First-principles data

Within PET-OMAD-S+D3(BJ) (machine-learned potential), a sheet of CaHBr (P4/nmm) (2 layers) is found to have an energy of cleavage of 0.53 J/m^2.

A sheet of TiSSe (P3m1) (4 layers) was studied in LDA, where its energy of cleavage equals 0.31 J/m^2.

Within r²SCAN+rVV10, a 2D form of orthorhombic tungsten ditelluride (3-layer stack) is found to have an energy of cleavage of 0.35 J/m^2.

A 2D form of 2H-WSSe (P6₃mc, no. 186) (3-layer stack) was studied in r²SCAN+D3(BJ), where its energy of cleavage equals 0.54 J/m^2.

A 2D form of rhombohedral ordered GaTe₀.₅Se₀.₅ (R3m, no. 160) (3-layer stack) was studied in PET-MAD-S 1.6+D3(BJ) (machine-learned potential), where its energy of cleavage equals 0.31 J/m^2.

A sheet of InSbTe3 (R3m) (2 layers) was studied in PBE+D3(BJ), where its energy of cleavage equals 0.47 J/m^2.

A 2D form of trigonal hafnium ditelluride (P-3m1, no. 164) (3-layer stack) was studied in PBE+D3(BJ), where its energy of cleavage equals 0.54 J/m^2.

Within rev-vdW-DF2, a 2D form of α-germanium selenide (Pnma, no. 62) (3-layer stack) (remark: doubtful) is found to have an energy of cleavage of 0.46 J/m^2.

A 2D form of tetragonal SnCuO₂ (P4mm, no. 99) (1 ML) was studied in PBE+D3(BJ), where its energy of cleavage equals 0.36 J/m^2.

Within r²SCAN+D3(BJ), a sheet of In6Se5S (Cm) (2 layers) is found to have an energy of cleavage of 0.26 J/m^2.

A 2D form of monoclinic SnHfSe₄ (P2/m, no. 10) (1 ML) was studied in PBE+D3(BJ), where its energy of cleavage equals 0.38 J/m^2.

A 2D form of monoclinic ordered HfTe₁.₅S₁.₅ (Pm, no. 6) (1 ML) was studied in PBE+D3(BJ) (remark: doubtful), where its energy of cleavage equals 0.47 J/m^2.

A 2D form of berndtite (tin disulfide) (P-3m1, no. 164) (5-layer stack) was studied in PBE+D3(BJ), where its energy of cleavage equals 0.34 J/m^2.

A 2D form of monoclinic PtTiSe₂Te₂ (Pm, no. 6) (1 ML) was studied in r²SCAN+D3(BJ), where its energy of cleavage equals 0.43 J/m^2.

A sheet of Sn3S2Se4 (Cm) (1 layer) was studied in LDA, where its energy of cleavage equals 0.22 J/m^2.

A 2D form of rhombohedral ordered In₀.₅Ga₀.₅S (R3m, no. 160) (3-layer stack) was studied in rev-vdW-DF2, where its energy of cleavage equals 0.28 J/m^2.